Simulation summary

| crystal | system | functional | remark | min(a_pc, b_pc, c_pc) [Å] | intermediate pseudo-cubic cell parameter [Å] | max(a_pc, b_pc, c_pc) [Å] |
|---|---|---|---|---|---|---|
| t-phase Hf0.5Zr0.5O2 (P42/nmc) with 6.25% Gd (cation-site basis) and 1.56% compensating O vacancies (O-site basis) | ε_xx = ε_yy = +3% referred to the polar phase's (111) plane, this phase's own lowest-energy orientation, one SQS realization, Hf15Zr15Gd2O63 | PBEsol | not checked against measurements; the tetragonal cell is distorted, and is tetragonal only on average | 5.133 | 5.168 | 5.209 |
| antipolar orthorhombic (Pbca) ZrO2 with Y on 6.25% of the cation sites, Gd on 6.25% of the cation sites and compensating vacancies on 3.12% of the O sites | stress-free, one quasi-random Zr28Y2Gd2O62 cell | r2SCAN+rVV10 | not checked against measurements | 5.100 | 5.147 | 5.245 |
| antipolar Pbca phase of ZrO2 with 6.25% Ce substitution on the cation sublattice | zero external stress, random alloy modelled by one Zr30Ce2O64 SQS | r²SCAN | - | 5.075 | 5.124 | 5.287 |
| tetragonal (P42/nmc) Hf0.5Zr0.5O2 with La on 6.25% of the cation sites and P on 6.25% of the cation sites | stress-free, one quasi-random Hf14Zr14La2P2O64 cell | HSE06 | not checked against measurements; the tetragonal cell is distorted, and is tetragonal only on average | 5.108 | 5.133 | 5.218 |
| Hf0.5Zr0.5O2:Ba (6.25 cat%) in the monoclinic P21/c phase with compensating V_O on 3.12% of sites | ε_xx = ε_yy = -2% referred to the polar phase's (111) plane, this phase's own lowest-energy orientation, one SQS realization, Hf15Zr15Ba2O62 | LDA | not checked against measurements | 5.070 | 5.095 | 5.266 |
| P21/c monoclinic HfO2 with 12.5% Y and 6.25% Ce cation-site substitution and 3.12% compensating O-site vacancies | zero external stress, random alloy modelled by one Hf26Y4Ce2O62 SQS | r²SCAN | - | 5.202 | 5.207 | 5.367 |
| non-polar Pbcn phase of Hf0.5Zr0.5O2 with 3.12% of the cations replaced by Al and 3.12% by Ta | zero external stress, random alloy modelled by one Hf15Zr15AlTaO64 SQS | r2SCAN+rVV10 | not checked against measurements | 4.934 | 5.179 | 5.659 |
| HfO2:Bi (6.25 cat%) in the monoclinic P21/c phase with compensating V_O on 1.56% of sites | zero external stress, random alloy modelled by one Hf30Bi2O63 SQS | r2SCAN+rVV10 | not checked against measurements | 5.103 | 5.221 | 5.269 |